Crystal  Symmetry  System  expt.  Method  Remark  Result
Li₂PbSn  F-43m  -  -  LDA  -  density of states within about 0.2 eV of the Fermi energy 0.358 states/eV per atom; average Fermi velocity 6.228 10⁵ m/s
Co₄Rh₅Zn  P4/mmm  +2% uniaxial strain along [100]  -  r2SCAN  -  total magnetic moment per atom 1.23 μB per atom
Mg₃Pb₃Se₅Te  P3m1  -  -  PBEsol0  -  calculated band gap Eg 2.04 eV
Pd2NCl  P-6m2  on the lattice of Cu2NCl  -  rev-vdW-DF2  -  mean nearest-neighbor separation 2.092 Å; average distance from the Pd site to its first coordination shell 2.003 Å
Sc₂S₂Te  Immm  +3% biaxial strain in the (001) plane  -  HSE06  doubtful  reciprocal of the direction-averaged inverse hole effective mass 0.312 m_e
SrYGa₈  C2/m  -  -  MACE-MPA-0 (machine-learned potential)  doubtful: it relaxed to a cell whose proportions differ from the given one's by over 8%  enthalpy of formation -0.40 eV atom⁻¹
RuNiSi  P4/nmm  -  -  r2SCAN  -  enthalpy of formation -0.45 eV atom⁻¹
Y₂Zn₂In  P4/mbm  -  -  PBEsol  doubtful  density of states within about 0.2 eV of the Fermi energy 0.888 states/eV per atom
Ti₄TaCrB₄  P3m1  -  -  r2SCAN  doubtful  volume 13.6 Å³/atom
K₂NbRuO₆  Fm-3m  -  -  r2SCAN  -  ν (Hill average) 0.242; longitudinal wave speed cL in a polycrystal 8.389 km/s; transverse acoustic velocity vT in polycrystalline form 4.891 km/s; θD from elastic constants 702.5 K
MgZnO2  R-3m  -  Mg0.5Zn0.5O (alloy): band gap = 4.5 eV (film, metastable solid solution)  HSE06@PBE  -  calculated band gap Eg 4.49 eV
C₆H₆Se₄  P2₁  at 1.5 GPa  -  HSE06+D3  -  a 6.271 Å; length of lattice vector b 9.284 Å; lattice parameter c 7.243 Å; theoretical density 3.155 g/cm^3; mean nearest-neighbor separation 1.334 Å; minimum first-shell coordination distance d_min of H 1.083 Å
RuRh  P-3m1  +2% uniaxial strain along [11-20]  -  optB88-vdW  -  density of states within about 0.2 eV of the Fermi energy 1.199 states/eV per atom
CoCuAl₂  I4/mmm  +2% uniaxial strain along [110], other dimensions held  -  TM  -  density of states within about 0.2 eV of the Fermi energy 0.496 states/eV per atom
Br  I4/mmm  -  -  r2SCAN+D3(BJ)  -  density of states within about 0.2 eV of the Fermi energy 0.413 states/eV per atom; average Fermi velocity 13.24 10⁵ m/s
InGa₃P₂As₂  Cm  -  -  r2SCAN  -  volume 22.8 Å³/atom